{"formula": "Ag2PbP2O7", "sg": "P-1", "xc": "r2SCAN", "elastic modulus c44 [GPa]": 8.2, "elastic modulus c55 [GPa]": 11.1, "elastic modulus c66 [GPa]": 16.5, "elastic modulus c14 [GPa]": 9.4, "elastic modulus c15 [GPa]": 1.8, "elastic modulus c16 [GPa]": -3.1}